According to r²SCAN, tetragonal ZnCdS2 [I-42d] has an energy of formation of -0.9 eV per atom. According to LDA, tetragonal TaVSn2 [I4mm] has an energy of formation of 0.0 eV per atom. According to LDA, hexagonal Y3O [P6322] (remark: doubtful: it includes the strain energy of another functional's geometry) has an energy of formation of -1.6 eV per atom. According to r²SCAN, tetragonal Ta2WTi2 [I4mm] has an energy of formation of 0.1 eV per atom. According to PET-MAD-S 1.6 (machine-learned potential), hexagonal Rh3In [P63/mmc] has an energy of formation of -0.2 eV per atom. At the SCAN+rVV10 level, AuCuAl2Se4 [I-4] shows an energy of formation of -0.6 eV per atom. At the GGA-PBEsol level, rhombohedral Ba2LuBiO6 [R-3] shows an energy of formation of -2.5 eV per atom. At the LDA level, WGeO4 [I41md] (remark: doubtful: it includes the strain energy of another functional's geometry) shows an energy of formation of -2.0 eV per atom. According to LDA, TiMoSi4 [P4/mmm] has an energy of formation of -0.6 eV per atom. According to GGA-PBEsol, trigonal Ta2NbSi2C5 [P3m1] has an energy of formation of 0.0 eV per atom. At the GGA-PBEsol level, monoclinic YLuSbTe [C2/m] shows an energy of formation of -1.2 eV per atom. According to GGA-PBEsol, rhombohedral Lu2TeS [R3m] has an energy of formation of -1.6 eV per atom.